Calculated properties

HSE06+D3(BJ) run on C10H24Cu2N4O8 in P-1, no. 2, at a pressure of 4 GPa (remark: not the ground state) finished: max. atomic spin moment m_s = 0.689 μB